Calculated properties

compound; space group; system; method; result
Ga4SiO8; C2/m; -; r2SCAN meta-GGA; "density 5.32 g cm⁻³; energy relative to the most stable decomposition products 65 meV atom⁻¹; E_coh 5.22 eV atom⁻¹"
Ba3Hf2O7 (barium hafnium oxide); I4/mmm; -; TASK; theoretical Eg,dir^TASK − Eg,fund^TASK 0.06 eV
Hf15TaC8N8; P1; -; DFT-LDA; "density 13.83 g cm⁻³; energy relative to the most stable decomposition products 18 meV atom⁻¹; DOS(EF) 0.23 per eV per atom"
Y3Ni3Si (yttrium nickel silicide); C2/m; -; r2SCAN meta-GGA; "density 5.85 g cm⁻³; energy relative to the most stable decomposition products 23 meV atom⁻¹; E_coh 4.97 eV atom⁻¹; DOS(EF) 0.75 per eV per atom"
NbAl; Cmmm; (010) surface; r2SCAN meta-GGA; surface energy σ 1.88 J/m2
Nb3N (niobium nitride); Pnma; point defect C_i; r2SCAN meta-GGA; "binding energy of a single interstitial C atom 0.79 eV; relaxation volume Ω_rel of an interstitial carbon atom 3.2 Å³; ΔM_tot of the cell on adding one C atom 0.00 μ_B"
Ba2ZnSi2O7; C2/c; -; an estimate of Ce³⁺'s light (r2SCAN+U ΔSCF and a learned potential's force constants, scaled to measurement); estimated Ce³⁺ 5d→4f emission energy 3.62 eV
intermetallic HfZr7; P-6m2; (0001) surface plane, slab: large; BEEF-vdW, on RPBE's structures; BEEF-vdW adsorption energy of CO -2.69 eV
NaPr(CO3)2; Pmc2_1; -; r2SCAN meta-GGA; average volume per atom 11.7 Å³ per atom
AcNbO4 (actinium niobium oxide); Cmc2_1; -; r2SCAN meta-GGA; "density 7.47 g cm⁻³; energy relative to the most stable decomposition products 16 meV atom⁻¹; E_coh 6.94 eV atom⁻¹"
Ta4Ga2C; Pbam; (101) surface; r2SCAN meta-GGA; work function φ 3.82 eV
La2SbBr2; R-3m; -; r2SCAN+rVV10; "elastic shear modulus 13 GPa; elastic modulus (E) 34 GPa"
intermetallic Eu2Ni2Hg; Cmmm; -; r2SCAN meta-GGA; "elastic shear modulus 24 GPa; elastic modulus (E) 64 GPa"
Li4Ni2Si3O10; C2/c; -; r2SCAN+U; "largest local moment 1.71 μ_B; magnetization 0.00 T; energy of the lowest non-ferromagnetic order relative to the ferromagnetic state -1 meV per magnetic atom"
intermetallic RuPt3; P4/nmm; -; r2SCAN meta-GGA; average volume per atom 14.8 Å³ per atom
Al17O21N3; P1; -; r2SCAN meta-GGA; "density 3.70 g cm⁻³; energy relative to the most stable decomposition products 52 meV atom⁻¹; E_coh 6.31 eV atom⁻¹"
MgZn2O3 (magnesium zinc oxide); Cmc2_1; -; r2SCAN meta-GGA; ΔEf -2.05 eV atom⁻¹
Sr5Ga6O14 (strontium gallium oxide); P2_1/c; -; DD-r2SCANH with spin-orbit coupling; DD-r2SCANH minimum direct gap minus fundamental gap 0.00 eV
V3Te; Pm-3n; (110) surface; r2SCAN meta-GGA; work function φ 4.00 eV
Mg6Al7; R-3m; -; r2SCAN meta-GGA; average volume per atom 19.1 Å³ per atom
Ba2ZnAs2 (barium zinc arsenide); Ibam; (110) surface plane; r2SCAN+rVV10; surface energy σ 0.62 J/m2
D03 TaW3; -; -; r2SCAN meta-GGA; average volume per atom 16.4 Å³ per atom
intermetallic Ti6Cr7; R-3m; -; GGA-PBEsol; "elastic shear modulus 46 GPa; elastic modulus (E) 127 GPa"
Ti4Ta2C5; C2/m; (10-1) surface; r2SCAN meta-GGA; surface energy σ 2.13 J/m2